According to r²SCAN+rVV10, a Sn cluster of 4 atoms on the Si(111) surface, each top Si site bearing a single CH₃ (lowest form found, unreacted with the surface) (remark: this method missed its lab check; may include a change of the surface itself) has a binding energy of one atom to the rest of the adsorbed cluster, relative to an isolated adatom (positive if bound) of 3.23 eV.